Relaxed structures from a DFT study of interstitial O near the interface of Al2O3 on GaN(0001)

They can include metastable forms and reference structures, such as a clean host or a free molecule. Learned potentials proposed many of the starting structures, and made any amorphous part.

A periodic cell (Al52Ga75H4N75O80, charge +1, net moment 1 μB), relaxed in r2SCAN:
286
Lattice="11.4785 0 0 -0.4415 11.47 0 -0.3313 -0.3754 23.6772" pbc="T T T"
N 7.861 5.493 0.028
N 0.812 10.114 -0.002
N 8.747 2.459 0.108
N 2.534 4.004 0.07
N 10.964 4.78 0.103
N 6.963 8.552 0.142
N 6.548 0.174 0.226
N 0.343 1.689 0.187
N 4.766 6.261 0.162
N 1.721 7.044 0.196
N 3.914 9.367 0.174
N 10.061 7.835 0.3
N 9.161 10.896 0.272
Ga 5.167 1.487 0.659
Ga 2.167 2.196 0.689
Ga 7.357 3.734 0.663
Ga 4.318 4.467 0.739
Ga 0.409 8.367 0.73
Ga 2.562 10.638 0.72
Ga 8.306 0.736 0.844
Ga 10.482 3.008 0.759
Ga 1.233 5.241 0.779
Ga 9.578 5.98 0.757
Ga 6.565 6.748 0.763
Ga 3.504 7.572 0.797
Ga 8.675 9.101 0.848
Ga 5.673 9.832 0.814
Ga 10.974 11.338 0.78
N 5.194 1.443 2.654
N 2.113 2.205 2.666
N 10.506 2.975 2.72
N 7.399 3.726 2.67
N 4.307 4.49 2.708
N 1.228 5.27 2.732
N 9.613 6.002 2.722
N 6.545 6.785 2.733
N 3.468 7.564 2.737
N 0.455 8.355 2.651
N 2.563 10.638 2.687
N 10.957 11.37 2.732
N 8.296 0.688 2.778
N 8.725 9.089 2.786
N 5.661 9.857 2.754
Ga 10.136 7.816 3.077
Ga 3.441 0.947 3.327
Ga 0.357 1.695 3.347
Ga 5.639 3.213 3.319
Ga 4.775 6.267 3.347
Ga 6.51 0.187 3.36
Ga 8.729 2.484 3.361
Ga 2.548 3.978 3.35
Ga 10.945 4.754 3.372
Ga 7.842 5.492 3.351
Ga 1.708 7.046 3.358
Ga 6.958 8.565 3.398
Ga 3.877 9.362 3.351
Ga 0.825 10.124 3.362
Ga 9.185 10.876 3.385
N 10.539 7.924 4.965
N 6.509 0.183 5.317
N 3.423 0.954 5.291
N 0.338 1.676 5.312
N 8.734 2.468 5.327
N 5.607 3.205 5.284
N 2.518 3.982 5.315
N 10.928 4.751 5.343
N 7.78 5.444 5.311
N 4.771 6.27 5.304
N 1.739 7.02 5.317
N 6.871 8.597 5.348
N 3.836 9.36 5.31
N 0.825 10.157 5.318
N 9.173 10.864 5.348
O 9.44 7.626 5.698
Ga 4.296 4.49 5.925
Ga 8.271 0.7 5.968
Ga 5.171 1.445 5.952
Ga 2.094 2.2 5.973
Ga 10.512 2.928 5.985
Ga 7.344 3.678 5.961
Ga 1.222 5.266 5.994
Ga 6.517 6.779 5.963
Ga 3.482 7.555 5.95
Ga 0.594 8.389 6.02
Ga 5.565 9.89 5.966
Ga 2.563 10.669 5.973
Ga 10.948 11.371 5.999
Ga 9.478 5.724 6.099
Ga 8.481 9.263 6.11
N 8.276 0.665 7.92
N 5.157 1.441 7.898
N 2.081 2.192 7.933
N 10.506 2.939 7.944
N 7.39 3.723 7.912
N 4.299 4.504 7.869
N 6.531 6.807 7.907
N 3.415 7.569 7.899
N 0.332 8.303 7.921
N 5.607 9.881 7.914
N 2.513 10.624 7.921
N -0.094 -0.108 7.951
N 1.199 5.254 7.961
N 9.578 5.963 7.981
N 8.713 9.116 7.99
Ga 5.609 3.22 8.522
Ga 2.559 3.97 8.546
Ga 4.75 6.29 8.501
Ga 6.491 0.201 8.574
Ga 3.407 0.925 8.592
Ga 0.339 1.657 8.637
Ga 8.722 2.446 8.56
Ga 10.908 4.717 8.627
Ga 7.795 5.504 8.613
Ga 1.669 7.041 8.59
Ga 10.036 7.775 8.562
Ga 6.923 8.606 8.571
Ga 3.84 9.36 8.554
Ga 0.773 10.083 8.629
Ga 9.179 10.902 8.627
N 5.614 3.244 10.444
N 4.763 6.315 10.419
N 6.467 0.25 10.518
N 3.382 0.915 10.541
N 8.728 2.445 10.493
N 2.588 3.968 10.502
N 10.05 7.746 10.519
N 6.959 8.659 10.484
N 3.834 9.37 10.486
N 0.33 1.624 10.626
N 10.869 4.731 10.582
N 7.788 5.523 10.554
N 1.683 7.023 10.56
N 0.781 10.009 10.579
N 9.199 10.888 10.556
Ga 1.22 5.208 11.021
Ga 7.375 3.704 11.07
Ga 4.362 4.551 11.082
Ga 6.484 6.858 11.11
Ga 3.474 7.585 11.1
Ga 8.756 9.101 11.103
Ga 5.607 9.926 11.088
Ga 8.256 0.667 11.207
Ga 5.119 1.517 11.191
Ga 2.107 2.204 11.2
Ga 10.465 2.914 11.167
Ga 2.519 10.602 11.216
Ga 9.522 6.016 11.287
Ga 0.318 8.226 11.256
Ga -0.524 11.265 11.319
H 8.276 0.607 12.738
O 1.117 5.024 12.847
O 7.309 3.349 12.885
O 4.784 4.789 12.914
O 6.57 7.385 12.862
O 3.877 7.513 12.895
O 9.07 8.952 12.924
O 5.308 10.013 12.894
O 4.738 1.959 12.964
O 1.829 2.44 13.029
O 10.398 2.997 13.094
O 9.03 6.13 13.138
O -0.259 10.702 13.102
O 2.538 10.823 13.087
O 0.215 7.841 13.152
Al 8.133 7.671 13.681
Al 5.603 3.316 13.759
Al 0.524 3.582 13.799
Al 5.282 8.402 13.826
Al 8.728 2.902 13.901
Al 4.035 6.071 13.923
Al 0.844 6.378 13.944
Al 4.135 10.919 13.968
Al 10.563 9.191 14.082
Al 1.128 11.118 14.311
Al 2.884 2.381 14.48
O 8.666 1.331 14.759
O -0.279 5.231 14.833
O 2.434 6.2 14.76
Al 9.349 5.738 14.918
O 6.96 8.635 14.863
O 5.558 0.48 15.012
O 4.127 3.608 14.989
O 4.238 9.435 14.987
O 5.075 6.868 15.076
O 9.647 7.628 15.102
O 3.086 0.719 15.188
O 0.439 0.766 15.196
O 6.659 2.982 15.232
O 8.976 4.026 15.188
O 0.709 9.596 15.225
O 9.443 10.249 15.222
O 1.395 3.126 15.341
Al 10.16 0.505 15.38
Al 7.04 1.18 15.6
O 7.533 5.956 15.651
Al 7.96 9.65 15.95
Al 6.501 7.327 16.134
Al 7.461 4.234 16.289
Al 4.522 0.85 16.503
Al 2.437 6.509 16.503
Al 0.649 1.995 16.631
Al -0.141 5.102 16.638
O 7.265 11.105 16.573
Al 4.338 3.972 16.719
Al 4.079 9.174 16.677
O 10.341 1.484 16.831
O 0.746 6.562 16.867
O 2.608 8.223 16.86
Al 0.973 9.063 16.884
O 9.739 5.835 16.964
Al 9.616 7.619 17.025
O 7.969 8.28 17.09
O 6.159 1.455 17.215
O 3.818 2.372 17.268
O 5.917 4.538 17.36
O 3.218 5.219 17.413
O 5.337 8.069 17.358
O 10.758 8.914 17.433
O 0.046 3.593 17.503
O 3.992 10.769 17.47
O 8.505 3.833 17.774
Al 9.548 2.465 18.027
Al 7.148 0.377 18.089
O 1.524 1.411 18.121
O 1.555 9.855 18.461
Al 9.064 5.37 18.699
O 8.499 1.195 18.764
Al 3.298 2.322 18.955
O 9.697 7.226 19.008
Al 5.075 7.683 19.068
Al 10.274 9.32 19.111
Al 1.541 -0.017 19.192
Al 5.891 4.642 19.187
O 5.915 10.802 19.261
O -0.624 11.035 19.299
Al 0.323 3.478 19.373
O 2.148 3.683 19.36
Al 2.927 5.33 19.37
O 4.648 6.016 19.419
O 1.668 6.649 19.449
O 3.754 8.823 19.431
O 8.688 10.133 19.368
Al 4.102 10.664 19.365
O 10.569 2.213 19.489
O 10.707 4.965 19.462
O 3.404 0.611 19.599
Al 1.948 8.454 19.638
Al 9.873 0.516 19.679
O 4.815 3.271 19.66
O 7.533 5.216 19.701
Al -0.196 6.678 19.82
O 6.506 8.095 19.939
Al 7.118 9.69 19.864
O 0.114 8.517 20.076
O 1.587 -0.267 21.121
O 6.735 2.081 21.343
O 0.542 3.618 21.305
O 3.042 5.149 21.303
O 3.987 10.631 21.326
O 9.336 0.64 21.412
O 3.416 2.293 21.55
Al 5.243 2.939 21.536
O 5.807 4.769 21.526
O 2.043 8.657 21.459
O 8.962 3.859 21.574
Al 7.601 5.131 21.632
O 10.79 6.326 21.562
O 7.243 9.761 21.637
Al 3.172 0.467 21.661
O 8.025 6.92 21.73
O 4.833 7.642 21.739
O 10.027 9.264 21.742
Al 0.481 9.607 21.734
Al 8.351 2.136 21.892
Al 2.241 3.645 21.851
Al 10.612 4.519 21.888
Al 6.633 8.069 21.877
Al 4.484 5.896 21.973
Al 3.67 9.007 21.993
Al 9.631 7.53 22.139
Al 8.768 10.485 22.126
H -0.011 1.295 22.842
H 6.254 -0.229 22.881
H 1.419 6.662 22.853
N 3.102 0.52 23.64
N 5.267 2.866 23.646

A periodic cell (Al52Ga75H4N75O80, charge +2), relaxed in r2SCAN:
286
Lattice="11.4785 0 0 -0.4415 11.47 0 -0.3313 -0.3754 23.6772" pbc="T T T"
N 7.871 5.471 0.016
N 0.791 10.082 0.035
N 8.742 2.449 0.1
N 2.515 3.998 0.066
N 10.949 4.782 0.111
N 4.726 6.251 0.129
N 6.539 0.186 0.208
N 0.332 1.683 0.181
N 1.681 7.058 0.247
N 6.961 8.545 0.173
N 3.894 9.362 0.168
N 10.05 7.822 0.281
N 9.158 10.891 0.269
Ga 7.352 3.716 0.649
Ga 5.148 1.485 0.655
Ga 2.153 2.189 0.682
Ga 4.298 4.456 0.72
Ga 6.537 6.693 0.675
Ga 2.538 10.624 0.729
Ga 8.302 0.729 0.833
Ga 10.475 3.007 0.75
Ga 1.219 5.238 0.781
Ga 9.576 5.996 0.784
Ga 3.48 7.569 0.791
Ga 0.344 8.352 0.823
Ga 8.717 9.091 0.837
Ga 5.645 9.855 0.762
Ga 10.969 11.336 0.782
N 6.507 6.693 2.638
N 5.179 1.434 2.656
N 2.106 2.192 2.662
N 10.502 2.971 2.712
N 7.394 3.702 2.661
N 4.291 4.47 2.693
N 1.224 5.263 2.733
N 9.606 6.013 2.748
N 3.441 7.561 2.744
N 5.638 9.867 2.73
N 2.54 10.614 2.707
N 10.949 11.368 2.733
N 8.288 0.68 2.77
N 0.346 8.326 2.769
N 8.722 9.085 2.792
Ga 6.93 8.505 3
Ga 3.427 0.932 3.33
Ga 0.351 1.694 3.341
Ga 5.633 3.208 3.309
Ga 2.534 3.965 3.337
Ga 7.847 5.461 3.326
Ga 4.738 6.243 3.319
Ga 6.51 0.196 3.351
Ga 8.734 2.473 3.353
Ga 10.942 4.746 3.375
Ga 1.672 7.04 3.379
Ga 10.053 7.795 3.383
Ga 3.869 9.353 3.357
Ga 0.793 10.109 3.391
Ga 9.179 10.883 3.384
O 6.794 8.038 4.906
N 6.513 0.283 5.309
N 3.419 0.939 5.301
N 0.354 1.712 5.308
N 8.764 2.455 5.317
N 5.638 3.248 5.282
N 2.514 3.974 5.304
N 10.943 4.76 5.336
N 7.875 5.435 5.293
N 4.71 6.237 5.288
N 1.68 7.044 5.334
N 10.064 7.81 5.347
N 3.88 9.367 5.323
N 0.782 10.106 5.345
N 9.232 10.938 5.343
N 7.093 9.085 5.672
Ga 4.265 4.458 5.929
Ga -0.041 -0.045 6.006
Ga 8.304 0.696 5.973
Ga 5.157 1.503 5.955
Ga 2.1 2.202 5.979
Ga 10.52 2.975 5.981
Ga 7.422 3.669 5.954
Ga 1.222 5.266 5.988
Ga 9.614 6.02 5.977
Ga 6.456 6.453 6
Ga 3.442 7.571 5.957
Ga 0.374 8.313 5.992
Ga 2.528 10.637 5.978
Ga 8.972 9.186 6.092
Ga 5.495 10.087 6.052
N 8.301 0.677 7.927
N 5.174 1.469 7.9
N 2.103 2.209 7.936
N 10.526 2.959 7.941
N 7.419 3.743 7.902
N 4.314 4.522 7.867
N 9.613 6.031 7.922
N 6.548 6.821 7.864
N 3.436 7.585 7.899
N 0.36 8.316 7.943
N 2.535 10.637 7.924
N -0.059 -0.079 7.958
N 1.223 5.267 7.956
N 8.816 9.118 8.006
N 5.617 9.925 7.969
Ga 5.635 3.25 8.519
Ga 4.761 6.309 8.507
Ga 6.992 8.636 8.506
Ga 6.52 0.251 8.594
Ga 3.423 0.94 8.598
Ga 0.362 1.685 8.648
Ga 8.751 2.465 8.556
Ga 2.573 3.985 8.557
Ga 10.915 4.753 8.591
Ga 7.862 5.527 8.579
Ga 1.686 7.057 8.588
Ga 10.101 7.775 8.632
Ga 3.841 9.367 8.575
Ga 0.794 10.088 8.631
Ga 9.217 10.922 8.626
N 5.636 3.263 10.434
N 4.791 6.328 10.413
N 6.996 8.669 10.434
N 6.492 0.262 10.531
N 3.402 0.93 10.544
N 8.747 2.455 10.491
N 2.608 3.983 10.508
N 7.822 5.54 10.523
N 3.855 9.378 10.497
N 0.353 1.643 10.633
N 10.882 4.748 10.557
N 1.706 7.035 10.563
N 10.082 7.752 10.566
N 0.806 10.023 10.586
N 9.225 10.899 10.562
Ga 1.23 5.223 11.019
Ga 7.395 3.728 11.062
Ga 4.382 4.565 11.084
Ga 6.519 6.875 11.084
Ga 3.494 7.589 11.108
Ga 8.778 9.108 11.111
Ga 5.638 9.92 11.075
Ga 8.283 0.683 11.186
Ga 5.138 1.538 11.189
Ga 2.13 2.223 11.22
Ga 10.486 2.937 11.162
Ga 2.54 10.62 11.227
Ga 9.545 6.019 11.303
Ga 0.352 8.243 11.282
Ga -0.492 11.283 11.328
H 8.306 0.58 12.73
O 1.108 5.04 12.842
O 6.601 7.4 12.834
O 4.778 1.963 12.949
O 7.322 3.365 12.873
O 4.793 4.793 12.912
O 3.894 7.508 12.896
O 9.083 8.967 12.929
O 5.344 10.001 12.882
O 1.837 2.464 13.046
O 10.398 3.013 13.084
O 9.038 6.127 13.141
O -0.239 10.716 13.105
O 2.562 10.834 13.096
O 0.235 7.858 13.171
Al 8.154 7.676 13.683
Al 5.608 3.322 13.756
Al 0.513 3.604 13.805
Al 5.308 8.386 13.821
Al 8.73 2.917 13.896
Al 4.039 6.067 13.929
Al 4.168 10.893 13.949
Al 0.848 6.385 13.955
Al 10.579 9.206 14.091
Al 1.143 11.144 14.327
Al 2.853 2.407 14.524
O 8.655 1.318 14.711
O -0.28 5.229 14.829
O 2.44 6.199 14.764
Al 9.348 5.735 14.928
O 6.972 8.627 14.859
O 5.539 0.48 15.002
O 4.125 3.617 14.989
O 4.259 9.422 14.976
O 5.096 6.862 15.064
O 9.65 7.627 15.101
O 3.052 0.743 15.209
O 0.425 0.786 15.187
O 6.665 2.981 15.222
O 8.983 4.018 15.196
O 0.714 9.621 15.234
O 9.446 10.25 15.221
Al 10.151 0.507 15.366
O 1.371 3.15 15.359
Al 7.028 1.175 15.587
O 7.537 5.949 15.652
Al 7.963 9.649 15.95
Al 6.509 7.323 16.136
Al 7.459 4.229 16.293
Al 4.504 0.846 16.496
Al 2.43 6.505 16.51
Al 0.625 1.992 16.636
Al -0.144 5.084 16.637
O 7.259 11.108 16.556
Al 4.337 3.972 16.723
Al 4.078 9.166 16.667
O 10.312 1.478 16.82
O 0.744 6.54 16.867
O 2.6 8.224 16.852
Al 0.975 9.081 16.89
O 9.738 5.83 16.96
Al 9.618 7.614 17.026
O 7.97 8.279 17.088
O 6.145 1.45 17.201
O 3.807 2.373 17.263
O 5.915 4.537 17.361
O 3.22 5.219 17.419
O 5.33 8.058 17.355
O 10.761 8.907 17.434
O 0.016 3.576 17.509
O 3.98 10.762 17.461
O 8.495 3.829 17.777
Al 9.537 2.46 18.029
Al 7.135 0.374 18.078
O 1.512 1.402 18.119
O 1.553 9.852 18.471
Al 9.058 5.365 18.696
O 8.484 1.187 18.761
Al 3.273 2.313 18.945
O 9.69 7.221 19.006
Al 5.068 7.679 19.066
Al 10.267 9.312 19.112
Al 1.528 -0.023 19.199
Al 5.882 4.636 19.187
O 5.902 10.798 19.253
O -0.634 11.028 19.297
Al 0.304 3.468 19.378
O 2.128 3.674 19.355
Al 2.913 5.32 19.365
O 4.638 6.013 19.44
O 1.66 6.644 19.443
O 3.745 8.815 19.441
O 8.68 10.125 19.375
Al 4.087 10.658 19.358
O 10.555 2.2 19.49
O 10.697 4.958 19.46
O 3.386 0.604 19.601
Al 1.935 8.447 19.643
Al 9.86 0.505 19.674
O 4.798 3.267 19.657
O 7.524 5.212 19.7
Al -0.201 6.668 19.815
O 6.497 8.093 19.939
Al 7.105 9.69 19.866
O 0.105 8.508 20.079
O 1.572 -0.285 21.137
O 6.723 2.074 21.344
O 0.524 3.604 21.308
O 3.019 5.137 21.291
O 3.976 10.627 21.326
O 9.325 0.632 21.409
Al 5.229 2.93 21.525
O 5.799 4.761 21.526
O 2.029 8.638 21.468
O 3.404 2.283 21.556
O 8.956 3.848 21.566
Al 7.598 5.119 21.616
O 10.788 6.315 21.559
O 7.232 9.755 21.643
Al 3.158 0.457 21.661
O 8.014 6.912 21.733
O 4.833 7.642 21.749
O 10.022 9.256 21.747
Al 2.224 3.635 21.844
Al 0.469 9.585 21.753
Al 8.344 2.127 21.881
Al 10.602 4.513 21.893
Al 4.464 5.892 21.932
Al 6.629 8.064 21.874
Al 3.656 9.001 21.98
Al 9.629 7.518 22.126
Al 8.763 10.477 22.12
H -0.021 1.287 22.837
H 6.245 -0.198 22.863
H 1.343 6.712 22.903
N 3.087 0.506 23.648
N 5.256 2.859 23.645

A periodic cell (Al52Ga75H4N75O80, charge +2), relaxed in r2SCAN:
286
Lattice="11.4785 0 0 -0.4415 11.47 0 -0.3313 -0.3754 23.6772" pbc="T T T"
N 7.859 5.495 0.038
N 0.809 10.113 0.002
N 8.743 2.462 0.111
N 2.531 4.004 0.062
N 10.959 4.783 0.103
N 6.96 8.553 0.147
N 6.544 0.176 0.225
N 0.338 1.691 0.185
N 4.763 6.261 0.165
N 1.716 7.045 0.198
N 3.911 9.367 0.171
N 10.056 7.838 0.304
N 9.156 10.9 0.273
Ga 5.161 1.487 0.653
Ga 2.163 2.198 0.68
Ga 7.351 3.736 0.66
Ga 4.312 4.467 0.733
Ga 0.403 8.367 0.73
Ga 2.558 10.637 0.713
Ga 8.3 0.738 0.84
Ga 10.479 3.011 0.755
Ga 1.23 5.24 0.77
Ga 9.577 5.987 0.756
Ga 6.56 6.75 0.762
Ga 3.5 7.574 0.792
Ga 8.672 9.104 0.844
Ga 5.668 9.834 0.807
Ga 10.971 11.339 0.774
N 5.19 1.444 2.654
N 2.109 2.204 2.662
N 10.503 2.977 2.72
N 7.397 3.728 2.672
N 4.304 4.489 2.706
N 1.226 5.267 2.729
N 9.615 6.009 2.731
N 6.542 6.786 2.735
N 3.466 7.563 2.735
N 0.451 8.352 2.656
N 2.56 10.637 2.686
N 10.953 11.37 2.731
N 8.291 0.691 2.778
N 8.72 9.095 2.788
N 5.657 9.859 2.752
Ga 10.135 7.827 3.093
Ga 3.438 0.946 3.32
Ga 0.356 1.695 3.342
Ga 5.637 3.213 3.313
Ga 2.546 3.974 3.346
Ga 7.841 5.493 3.344
Ga 4.772 6.266 3.342
Ga 1.706 7.042 3.349
Ga 3.875 9.362 3.345
Ga 6.507 0.188 3.356
Ga 8.728 2.486 3.358
Ga 10.947 4.752 3.371
Ga 6.952 8.567 3.389
Ga 0.821 10.123 3.352
Ga 9.182 10.882 3.381
N 10.514 7.933 4.99
N 6.507 0.184 5.316
N 3.416 0.949 5.288
N 0.338 1.67 5.31
N 8.732 2.472 5.326
N 5.607 3.207 5.281
N 2.517 3.978 5.312
N 10.93 4.74 5.343
N 7.785 5.451 5.31
N 4.767 6.269 5.302
N 1.734 7.012 5.312
N 6.871 8.598 5.346
N 3.836 9.358 5.308
N 0.815 10.149 5.312
N 9.167 10.873 5.348
O 9.448 7.627 5.731
Ga 4.291 4.489 5.924
Ga 3.479 7.555 5.95
Ga 8.265 0.707 5.968
Ga 5.167 1.442 5.951
Ga 2.09 2.198 5.973
Ga 10.513 2.919 5.986
Ga 7.343 3.676 5.963
Ga 1.221 5.259 5.995
Ga 6.513 6.781 5.964
Ga 0.585 8.376 6.023
Ga 5.559 9.895 5.965
Ga 2.561 10.661 5.974
Ga 10.943 11.37 5.999
Ga 9.483 5.697 6.111
Ga 8.462 9.284 6.11
N 8.277 0.663 7.92
N 5.157 1.437 7.894
N 2.081 2.188 7.932
N 10.507 2.934 7.944
N 7.391 3.72 7.91
N 4.3 4.5 7.867
N 6.531 6.803 7.906
N 3.415 7.565 7.896
N 0.332 8.299 7.923
N 5.608 9.878 7.911
N 2.512 10.619 7.918
N -0.092 -0.112 7.95
N 1.2 5.25 7.96
N 9.579 5.956 7.984
N 8.714 9.111 7.986
Ga 5.609 3.217 8.522
Ga 2.561 3.966 8.549
Ga 4.749 6.285 8.503
Ga 6.493 0.199 8.573
Ga 3.407 0.922 8.593
Ga 0.34 1.653 8.642
Ga 8.725 2.444 8.563
Ga 10.915 4.709 8.633
Ga 7.793 5.501 8.619
Ga 1.671 7.036 8.594
Ga 10.04 7.769 8.571
Ga 6.919 8.6 8.573
Ga 3.84 9.355 8.555
Ga 0.773 10.078 8.634
Ga 9.183 10.903 8.626
N 5.615 3.24 10.441
N 4.766 6.311 10.418
N 6.471 0.247 10.515
N 3.384 0.91 10.538
N 8.732 2.439 10.494
N 2.591 3.965 10.501
N 10.052 7.74 10.521
N 6.962 8.656 10.482
N 3.837 9.367 10.482
N 0.331 1.619 10.626
N 10.871 4.728 10.583
N 7.791 5.519 10.556
N 1.686 7.02 10.56
N 0.782 10.004 10.581
N 9.204 10.879 10.555
Ga 1.223 5.206 11.027
Ga 7.376 3.7 11.072
Ga 4.363 4.547 11.086
Ga 6.485 6.854 11.117
Ga 3.476 7.583 11.104
Ga 8.758 9.095 11.114
Ga 5.607 9.925 11.094
Ga 8.257 0.663 11.2
Ga 5.118 1.514 11.191
Ga 2.109 2.201 11.201
Ga 10.468 2.911 11.175
Ga 2.52 10.598 11.223
Ga 9.524 6.012 11.3
Ga 0.32 8.222 11.265
Ga -0.519 11.263 11.33
H 8.3 0.571 12.735
O 1.117 5.024 12.847
O 7.312 3.334 12.88
O 4.797 4.787 12.911
O 6.578 7.393 12.861
O 3.889 7.516 12.892
O 9.075 8.95 12.928
O 5.308 10.024 12.894
O 4.738 1.953 12.96
O 1.831 2.437 13.024
O 10.401 2.999 13.096
O 9.034 6.127 13.142
O 0.217 7.834 13.15
O -0.256 10.703 13.109
O 2.536 10.813 13.086
Al 8.139 7.67 13.694
Al 5.606 3.307 13.762
Al 0.529 3.583 13.803
Al 5.288 8.414 13.831
Al 8.729 2.908 13.908
Al 4.052 6.073 13.918
Al 0.855 6.379 13.949
Al 4.13 10.933 13.975
Al 10.566 9.189 14.095
Al 1.132 11.102 14.328
Al 2.889 2.37 14.473
O 8.673 1.324 14.741
O 2.451 6.192 14.749
O -0.265 5.231 14.84
Al 9.36 5.739 14.927
O 6.963 8.641 14.863
O 5.568 0.487 15.011
O 4.135 3.595 14.984
O 4.246 9.445 14.987
O 5.082 6.874 15.077
O 9.642 7.631 15.103
O 3.104 0.704 15.174
O 0.455 0.752 15.221
O 6.673 2.983 15.226
O 8.978 4.032 15.19
O 0.704 9.568 15.222
O 9.446 10.257 15.225
O 1.409 3.117 15.332
Al 10.172 0.513 15.385
Al 7.05 1.181 15.601
O 7.541 5.965 15.658
Al 7.962 9.658 15.95
Al 6.504 7.336 16.14
Al 7.459 4.241 16.287
Al 4.532 0.854 16.504
Al 2.465 6.523 16.486
Al 0.658 2.018 16.638
Al -0.112 5.144 16.646
O 7.27 11.113 16.574
Al 4.329 3.969 16.714
Al 4.093 9.188 16.679
O 10.34 1.54 16.81
O 0.755 6.643 16.808
O 2.639 8.226 16.858
Al 0.964 8.989 16.875
O 9.756 5.842 16.967
Al 9.602 7.623 17.034
O 7.962 8.29 17.093
O 6.165 1.464 17.214
O 3.814 2.37 17.265
O 5.909 4.54 17.349
O 3.201 5.215 17.407
O 5.343 8.076 17.362
O 10.742 8.915 17.433
O 0.109 3.64 17.505
O 4.001 10.778 17.475
O 8.5 3.845 17.773
Al 9.519 2.465 18.031
Al 7.141 0.376 18.09
O 1.529 1.422 18.13
O 1.544 9.834 18.45
Al 9.062 5.374 18.704
O 8.495 1.189 18.765
Al 3.287 2.316 18.95
O 9.685 7.219 19.013
Al 5.074 7.685 19.068
Al 10.279 9.336 19.106
Al 1.545 -0.027 19.177
Al 5.886 4.641 19.174
O 5.917 10.801 19.265
O -0.623 11.048 19.287
Al 0.324 3.484 19.369
O 2.154 3.683 19.385
Al 2.921 5.335 19.37
O 4.642 6.016 19.413
O 1.652 6.649 19.433
O 3.752 8.823 19.442
O 8.694 10.137 19.385
Al 4.106 10.663 19.37
O 10.562 2.225 19.473
O 10.699 4.965 19.478
O 3.401 0.605 19.599
Al 1.942 8.454 19.636
Al 9.876 0.524 19.682
O 4.817 3.268 19.655
O 7.524 5.215 19.701
Al -0.209 6.683 19.831
O 6.505 8.095 19.942
Al 7.121 9.688 19.866
O 0.104 8.52 20.08
O 1.585 -0.275 21.117
O 6.73 2.074 21.349
O 0.534 3.612 21.307
O 3.034 5.161 21.305
O 3.987 10.632 21.33
O 9.34 0.648 21.416
Al 5.239 2.938 21.523
O 5.802 4.766 21.534
O 2.037 8.648 21.461
O 3.418 2.291 21.551
O 8.953 3.86 21.576
Al 7.595 5.131 21.622
O 10.787 6.33 21.572
O 7.24 9.761 21.642
Al 3.169 0.465 21.652
O 8.021 6.917 21.736
O 4.833 7.64 21.743
Al 0.478 9.603 21.733
Al 2.239 3.645 21.831
O 10.026 9.267 21.754
Al 8.347 2.137 21.892
Al 10.606 4.52 21.878
Al 6.63 8.069 21.874
Al 4.481 5.896 21.973
Al 3.666 9.005 21.984
Al 9.626 7.534 22.14
Al 8.766 10.488 22.122
H -0.017 1.298 22.84
H 6.249 -0.227 22.88
H 1.414 6.666 22.855
N 3.097 0.52 23.639
N 5.265 2.866 23.65
